First-principles data

* YZr2N3 (I4/mmm): r²SCAN density 6.77 g/cm³, energy above competing phases 46 meV/atom, cohesive energy 6.90 eV/atom, states at Fermi level 0.25 per eV per atom
* tungsten silicide WSi2 (Cccm): r²SCAN density 9.91 g/cm³, energy above competing phases 19 meV/atom, cohesive energy 6.06 eV/atom, states at Fermi level 0.04 per eV per atom; vs experiment: WSi2 (tetragonal, I4/mmm): density 9.87 g/cm³ (theoretical density)
* Li2Ga3AlAs2Te4 (Cm): r2SCAN+rVV10 density 4.70 g/cm³, energy above competing phases 36 meV/atom, cohesive energy 3.31 eV/atom
* CoNiBe2 intermetallic (Fm-3m): r2SCAN+rVV10 density 6.64 g/cm³, energy above competing phases -2 meV/atom, cohesive energy 4.77 eV/atom, states at Fermi level 0.33 per eV per atom